First-principles data

Crystal & Symmetry & System & Method & Remark & N(E) within ~0.2 eV of EF [states/eV per atom] \\
\hline
AuCuSn2 (10-10) surface & P-3m1, No. 164 & film thickness 7.3 Å & PBE & doubtful & 0.544 \\
PdNiGeSi & Pmn21 & (010) surface, 11.1 Å film & LDA & - & 0.452 \\